DFT results

## Fr2Ga2As2O (space group C2/m)
r²SCAN+rVV10 results
volume: 26.9 Å³ per atom

## Ba$_{2}$Pt$_{6}$AlSi (space group R$\bar{3}$m)
r2SCAN results
absorption of a small sphere in water (400 to 700 nm): 15 μm²/μm³
absorption of a small sphere in water (700 to 1350 nm): 5.4 μm²/μm³

## Ca2TiReO6 (space group P2_1/m, #11)
r²SCAN+U results
net magnetic moment: 0.00 μB per atom

## Ba$_{2}$Pt$_{6}$SnAs (space group C2/m)
r2SCAN results
mean Bader basin volume (Ba): 26.0 Å³
mean Bader basin volume (Pt): 23.5 Å³
mean Bader basin volume (Sn): 19.7 Å³
mean Bader basin volume (As): 17.1 Å³

## PbNpIrO6 (space group P-31c)
r2SCAN results
electron density of states mass: 5.6 m_e
effective density of conduction states at 300 K: 3.4e+20 per cm³
distance to the next conduction band of its spin: 0.00 eV
hole mass: 5.7 m_e
hole density of states mass: 8.9 m_e
effective density of valence states at 300 K: 6.7e+20 per cm³

## Sr2Pd6CuGe (space group C2/m)
r2SCAN results
permittivity at 633 nm (ε1): -0.61
permittivity at 633 nm (ε2): 21

## KLiSe2 (space group I-42d)
r²SCAN+rVV10 results
formation energy: -1.02 eV per atom

## VNi7As2 (space group I4/mmm)
r²SCAN + SOC results
magnetic anisotropy constant: 0.13 MJ/m³
magnetic anisotropy energy: 0.096 meV per magnetic atom